Q: What does B2GP-PLYP-D3(BJ)//ωB97X-D3(BJ) give for gaseous CuCl (name: copper monochloride) (remark: not checked against measurements)?
A: The adiabatic ionization energy is 10.12 eV, the vertical electron affinity is 1.29 eV, the adiabatic electron affinity is 1.33 eV and the anion vertical detachment energy is 1.46 eV.

Task: estimate the r2SCAN-D4//ωB97X-D3(BJ) result for gaseous PFBr2 (name: dibromofluorophosphine) (remark: not checked against measurements).
Answer: adiabatic ionization energy 9.54 eV, adiabatic electron affinity 1.64 eV and anion vertical detachment energy 3.56 eV

Q: What does ωB97M-V//ωB97X-D3(BJ) give for gaseous TiClBr2 (name: dibromochlorotitanium) (remark: not checked against measurements; unsure, as CCSD(T) disagrees)?
A: The adiabatic ionization energy is 9.02 eV.

Q: What does r2SCAN-D4//ωB97X-D3(BJ) give for gaseous MePO3H2 (name: methylphosphonic acid) (remark: not checked against measurements)?
A: The adiabatic ionization energy is 9.94 eV.

Q: What does PBE0-D3(BJ)//ωB97X-D3(BJ) give for gaseous SiF (name: fluorosilylidyne radical)?
A: The adiabatic ionization energy is 7.52 eV.

Q: What does r2SCAN-D4//ωB97X-D3(BJ) give for gaseous Si(SiH3)3 (name: tris(silyl)silicon)?
A: The adiabatic ionization energy is 7.40 eV.

Q: What does ωB97M-V//ωB97X-D3(BJ) give for gaseous VCl3(NHMe) (name: trichloro(methylamido)vanadium) (remark: not checked against measurements; the double hybrid and the other functionals disagree; the ion is at best metastable)?
A: The adiabatic ionization energy is 8.79 eV.

Q: What does PBE0-D3(BJ)//ωB97X-D3(BJ) give for gaseous GaHFCl (name: chlorofluorohydridogallium) (remark: not checked against measurements)?
A: The adiabatic ionization energy is 11.41 eV, the adiabatic electron affinity is 1.17 eV and the anion vertical detachment energy is 2.36 eV.

Task: estimate the r2SCAN-D4//ωB97X-D3(BJ) result for gaseous SiHCl3 (name: trichlorosilane (TCS)).
Answer: adiabatic ionization energy 11.07 eV

Q: What does ωB97M-V//ωB97X-D3(BJ) give for gaseous (CH3)2NNH (remark: not checked against measurements)?
A: The adiabatic ionization energy is 6.52 eV.

Task: estimate the ωB97M-V//ωB97X-D3(BJ) result for gaseous ZrCl2(O2CH) (name: dichloro(formato)zirconium) (remark: not checked against measurements).
Answer: adiabatic ionization energy 7.08 eV

Q: What does ωB97M-V//ωB97X-D3(BJ) give for gaseous ReOF2 (name: difluorooxorhenium) (remark: not checked against measurements; a ground state's spin is unsure)?
A: The adiabatic ionization energy is 9.71 eV, the adiabatic electron affinity is 1.67 eV and the anion vertical detachment energy is 2.57 eV.